Q: What does r2SCAN meta-GGA give for the 99Ru Mössbauer resonance in MgRuCuGa (Pmmm, No. 47)?
A: The isomer shift (IS) at the Ru site relative to Ru metal is -0.59 mm/s, the Ru quadrupole interaction eQV_zz is -0.11 mm/s, the principal EFG component V_zz at the Ru site is -1.45 ×10²¹ V/m² and the η_Q(Ru) is 0.80.

Task: estimate the r2SCAN meta-GGA result for Cu4AuZn4 (I4/mmm, No. 139).
Answer: principal EFG component V_zz at the Cu site 1.73 ×10²¹ V/m², η_Q(Cu) 0.69, magnitude of the Cu quadrupole coupling constant 9.20 MHz, position of the highest-frequency peak in the copper NQR spectrum 4.95 MHz, principal EFG component V_zz at the Zn site -1.18 ×10²¹ V/m² and η_Q(Zn) 0.84

Q: What does r²SCAN+rVV10 give for RbI2Br4 (Fddd, No. 70)?
A: The ΔH_f is -0.55 eV atom⁻¹.

Task: estimate the HSE06 hybrid DFT result for orthorhombic germanium disulfide (Fdd2, No. 43).
Answer: calculated bandgap 3.53 eV
Experimentally, GeS2 (amorphous, glass) has an optical gap of 3.2 eV (approximate).